Calculated properties

Q: What does DFT-r2SCAN give for an In atom (bonded to 6 O; 2.70 Å from the defect) at interstitial H (charge +1; as a hydroxyl; nearest metals Zn at 2.3 Å, In at 2.6 Å, In at 2.7 Å, In at 2.7 Å and Zn at 3.0 Å) in amorphous oxide with a metal composition of In:Ga:Zn = 5:1:3 (remark: such values missed their lab check, which had only other elements; a learned potential made the glass)?
A: The quadrupole coupling C_Q of ¹¹⁵In is -110 MHz and the field-gradient asymmetry η is 0.86.

Task: estimate the harmonic transition-state theory on RPBE//rev-vdW-DF2 result for the reaction Ru(EtCp)(dmpd)* + O* → Ru(CH3C(CH2)CHC(CH2)CH2)(EtCp)* + OH* on Ru(10-15) (dmpd: 2,4-dimethylpentadienyl) (remark: the barrier may be too low, as DFT didn't follow the whole path; the barrier may be far too high, as the path may not begin at the reactant's lowest pose).
Answer: log10 of the forward rate constant in s⁻¹ (200 °C, per site at unit coverages) -17.2, log10 of the forward rate constant in s⁻¹ (300 °C, per site at unit coverages) -12.2, log10 of the forward rate constant in s⁻¹ (400 °C, per site at unit coverages) -8.7 and log10 of the backward rate constant in s⁻¹ (300 °C, per site at unit coverages) -14.6

Q: What does r2SCAN+rVV10 give for ZrO2:Ni (Pca2₁, 9.38% cation-site substitution, 4.69% of O sites vacant for charge balance) (zero stress, single Zr29Ni3O61 SQS, single domain, axis 1 ∥ long axis, axis 3 ∥ P (fluorite reference)) (remark: not checked against measurements)?
A: The piezoelectric constant e33 is -0.67 C/m², the piezoelectric constant e31 is 0.39 C/m², the piezoelectric constant e32 is -1.39 C/m², the piezoelectric constant e15 is 0.22 C/m² and the piezoelectric constant e24 is 0.89 C/m².

Q: What does optB88-vdW//r2SCAN+rVV10 give for the reaction O-H* + MoCl5 → O-MoCl4* + HCl at a full inhibitor layer of (dimethylamino)trimethylsilane (bound by SiMe3(NMe2) + H* → SiC3H9* + C2H7N; 3.0 per nm²), less one molecule per cell, on hydroxylated monoclinic ZrO2(-111), with 4.5 bridging OH per nm² (1.33 nm² cell) (remark: not checked against measurements)?
A: The reaction energy (from the separated reactants to the adsorbed products) is -1.95 eV and the reaction energy (from the separated reactants to the separated products) is -2.09 eV.

Q: What does rev-vdW-DF2 give for the surface reaction CH3CH(CH2)O_ads → CH3CH(CH)O_ads + H_ads on C54-type TiSi2(131) terminated by both Si and Ti atoms (axis convention a < b < c) (remark: this method missed its lab check)?
A: The activation barrier from the adsorbed reactant is 0.92 eV.

Task: estimate the r2SCAN+rVV10 result for the reaction Si-O + H2O → Si-OH + H-O of one molecule with one Si-O bond in boron-doped amorphous silica (4 B per 15 Si, Si30B8O72 supercell) (for one representative 1.63 Å Si–O bond, attacked Si coordinated by 4 O, leaving O by 2 Si, Si–O–Si angle 124°) (remark: the glass is a bond-switching model).
Answer: zero-point correction to the energy of the molecule beside the bond before it reacts (relative to the free gas and the empty glass) 0.08 eV and zero-point correction to the reaction energy (from the free gas and the empty glass) 0.08 eV

Q: What does optB88-vdW//rev-vdW-DF2 give for Co/Si-terminated CoSi2(110) with adsorbed cyclo-CH(Si)CHCHCHCH (remark: the same calculation in rev-vdW-DF2 missed its lab check)?
A: The formation energy (against SiH4(g), CH4(g) and H2(g)) is 4.91 eV.

Task: estimate the CCSD(T)//ωB97X-D3(BJ) result for the gas-phase dissociation In(NCO)2 → In(NCO) + NCO (remark: not checked against measurements).
Answer: bond dissociation energy at 0 K 1.68 eV

Task: estimate the ωB97X-D3(BJ) result for gaseous OsO2Cl2⁻ (doublet, anion of: dichlorodioxoosmium).
Answer: Hirshfeld charge on the Os atom 0.40 e, Hirshfeld charge on each O atom -0.39 e, Hirshfeld charge on each Cl atom -0.31 e, Hirshfeld spin population on the Os atom 0.52, Hirshfeld spin population on each O atom 0.23 and Hirshfeld spin population on each Cl atom 0.00

Task: estimate the LAK on r2SCAN geometries result for Sn-substituted GaAs (F-43m, 1.56% Sn occupancy on the Ga site, 3.4×10²⁰ cm⁻³) (neutral dopants on a regular lattice, r2SCAN cell of the dopant-free crystal, SOC off) (remark: the same calculation in HSE06 missed its lab check).
Answer: calculated change in the band gap (undoped host with as many electrons in jellium) -0.004 eV

Task: estimate the ωB97M-V//ωB97X-D3(BJ) result for the gas-phase dissociation RuMeCl⁺ → RuCl⁺ + CH3 (remark: not checked against measurements).
Answer: dissociation energy at 0 K 2.18 eV

Task: estimate the HISS result for H at an interstitial site paired with Mg substituting for Si in alpha-quartz SiO2 [No. 154] (net magnetization 0 μB (q = +1), 1 μB (q = 0), metastable geometry for q = 0) (remark: it has rearranged away from the named sites; a lower electronic state was found; such values missed their lab check).
Answer: vertical emission energy if radiative (electron capture at charge +1) 1.16 eV and vertical photoionization energy (hole release from charge +1) 7.81 eV

Task: estimate the r2SCAN molecular dynamics result for the recoil ejection of SiF3 from the surface of Si(111), with one H on each top Si atom, then modified (added HF: 3.5 per nm²) (kick along the outward normal to the group SiF3 as a whole, which has 1 Si-Si bond to the surface and whose Si lies 0.93 Å below the highest atom, 1.15 nm² cell at 0 K) (remark: not checked against measurements).
Answer: outward kinetic energy left to the SiF3 once it has escaped (estimated after a recoil of 4.498 eV) 0.01 eV and outward kinetic energy left to the SiF3 once it has escaped (estimated after a recoil of 4.745 eV) 0.27 eV

Q: What does r2SCAN with half a core hole give for an O atom (neighbours In at 2.10 Å (which has 6 O), In at 2.17 Å (7 O), In at 2.26 Å (6 O), In at 2.58 Å (6 O)) in amorphous oxide with a metal composition of In:Ga:Zn = 10:1:1 (pristine, quenched model 2, 1 eV broadening, energies calibrated against the measured ZnO peak) (remark: such values missed their lab check; a learned potential made the glass)?
A: The onset of the O K-edge absorption (where the cross-section reaches 0.25 Mb) is 531.16 eV, the centroid of the O K-edge absorption (over 528 to 548 eV) is 537.99 eV, the peak energy of the O K-edge absorption (1st of 2 peaks) is 533.2 eV and the peak energy of the O K-edge absorption (2nd of 2 peaks) is 538.0 eV.

Q: What does HSE06 on r2SCAN geometries give for an O atom (bonded to 3 In and 1 Ga; to 2 In and 1 Ga without the defect; 2.70 Å from the defect) at interstitial H (charge -1; as H on metal; nearest metals Zn at 1.7 Å, In at 1.9 Å, In at 3.4 Å, Zn at 3.5 Å and Ga at 3.5 Å) in low-density amorphous InGaZnO4 (4.75 g/cm³) (remark: such values missed their lab check; a learned potential made the glass; usually not the lowest form at this charge; includes a lasting rearrangement of the glass)?
A: The quadrupole coupling C_Q of ¹⁷O is -4.65 MHz.

Q: What does LAK on r2SCAN geometries give for a Zn atom (bonded to 4 O; 3.33 Å from the defect) at an O vacancy (charge 0; the missing O was bonded to 1 In, 1 Ga and 1 Zn; nearest metals In at 1.1 Å, Zn at 1.8 Å, Ga at 2.9 Å, Zn at 3.1 Å and Zn at 3.3 Å) in amorphous oxide with a metal composition of In:Ga:Zn = 1:1:4 (remark: such values missed their lab check; a learned potential made the glass)?
A: The quadrupole coupling C_Q of ⁶⁷Zn is -14.4 MHz.

Q: What does B2GP-PLYP-D3(BJ)//ωB97X-D3(BJ) give for the polar dissociation of an isolated H2O2 molecule to HO2⁺ and H⁻ by electron impact (parent molecule: hydrogen peroxide) (remark: not checked against measurements)?
A: The thermochemical threshold energy at 0 K is 14.26 eV.

Task: estimate the rev-vdW-DF2 result for adsorbed CH3NC(CH3)NCH on Co/Si-terminated CoSi(100).
Answer: net Bader charge on the adsorbate -0.75 e, work function change on adsorption (one adsorbate per 1.17 nm²) -1.11 eV and highest harmonic wavenumber of the adsorbate 3049 cm-1

Q: What does PBE0-D3(BJ)//ωB97X-D3(BJ) give for the gas-phase dissociative ionization e⁻ + SiI(NMe2) → SiI + NMe2⁺ + 2 e⁻ (remark: not checked against measurements; a ground state's spin is unsure; the ion is taken intact, though it has a lower isomer)?
A: The thermochemical threshold energy at 0 K is 12.45 eV.

Task: estimate the DFT-PBEsol result for perovskite BaZrO3 ((110) film at 0% biaxial strain, space group P-1) (remark: not checked against measurements; its symmetry isn't settled).
Answer: lowest zone-center optical phonon (20-atom cell, no LO-TO splitting) 12 cm-1 and highest zone-center optical phonon (20-atom cell, no LO-TO splitting) 788 cm-1

Task: estimate the transition-state theory with Eckart tunneling on r2SCAN-D4//ωB97X-D3(BJ) result for the gas-phase oxidative addition Rh(C2H4)(acac) + NH3 → RhH(C2H4)(acac)(NH2) (acac: acetylacetonate) (remark: the same calculation in ωB97M-V missed its lab check on rates; may be far slower at low pressure; the pair may be trapped as a complex).
Answer: log10 of the rate constant in cm³ molecule⁻¹ s⁻¹ (100 °C, high-pressure limit) -10.7, log10 of the rate constant in cm³ molecule⁻¹ s⁻¹ (200 °C, high-pressure limit) -11.3, log10 of the rate constant in cm³ molecule⁻¹ s⁻¹ (300 °C, high-pressure limit) -11.6 and log10 of the rate constant in cm³ molecule⁻¹ s⁻¹ (400 °C, high-pressure limit) -11.9

Task: estimate the DFT-r2SCAN result for an O atom (bonded to 1 In and 2 Ga; 2.58 Å from the defect) at an O vacancy (charge 0; the missing O was bonded to 1 In and 2 Ga; nearest metals In at 1.1 Å, Ga at 1.5 Å, Ga at 3.2 Å, Ga at 3.3 Å and Ga at 3.4 Å) in amorphous oxide with a metal composition of In:Ga:Zn = 1:4:1 (remark: such values missed their lab check; a learned potential made the glass; includes a lasting rearrangement of the glass).
Answer: quadrupole coupling C_Q of ¹⁷O 3.39 MHz and field-gradient asymmetry η 0.66

Task: estimate the PBEsol ΔSCF on r2SCAN+rVV10 geometries result for a surface Ru atom (bonded to H, 6 Al and 4 Ru, and to Al of the adsorbate; 0.1 Å above the adsorbate-free surface's top heavy atom) beside reacted AlHMe2 (split into C2H6Al (on Ru) and H (on Ru)) on clean RuAl(110) slab (adsorbate coverage of 1.00 per nm²) (remark: its lab check passed, but had no case like this; its calibration, in a metal, may not carry over; other products may be lower).
Answer: core-level Ru 3d5/2 binding energy (from the Fermi level, calibrated to one measured line) 278.75 eV

Q: What does LAK on r2SCAN geometries give for interstitial H (charge 0; as H on metal; nearest metals Zn at 2.0 Å, Zn at 2.1 Å, Ga at 2.8 Å, Zn at 2.9 Å and Ga at 3.0 Å) in amorphous In-Ga-Zn oxide (In:Ga:Zn = 2:2:1) (remark: not checked against measurements; a learned potential made the glass; this form is never the stable one in HSE06)?
A: The standard deviation of the whole ESR pattern from In, Ga and H hyperfine splittings is 21.1 mT, the standard deviation of the whole ESR pattern from In, Ga and H hyperfine splittings (without the nucleus that adds most) is 1.8 mT and the participation ratio of the spin (as a share of a cell of about 170 atoms) is 0.024.